First-principles data

r2SCAN on HSE06 geometries run on monoclinic zirconium(IV) oxide (P21/c), complex of a Sc-on-Zr substitution and an O-site vacancy, charge +2, spin 1/2, on the O site with 3 Zr at a mean 2.09 Å, about C1 symmetry, nucleus: Zr with 7 O at 2.03 to 2.27 Å, 2.22 Å from the atom with the most spin (remark: the isotropic part lacks core polarization; in a test radical the isotropic part was over 25% off the all-electron value) finished: Zr-91 spin-dipolar hyperfine constant A_dip (A∥ = A_iso + 2A_dip) = -0.49 MHz